DFT results

* rutile SnO2 (P42/mnm), In on Sn's site next to In on Sn's site, charge 0, spin 1, about Cs symmetry, nucleus: Sn with 6 O at 2.05 to 2.08 Å, 7.4 Å from the atom with the most spin, mean of 2 alike: HSE (remark: the isotropic part lacks core polarization) smallest-magnitude principal value of the ¹¹⁹Sn hyperfine tensor 7.97 MHz, intermediate-magnitude principal value of the ¹¹⁹Sn hyperfine tensor 9.34 MHz, A(¹¹⁹Sn) principal value (largest in magnitude) 9.45 MHz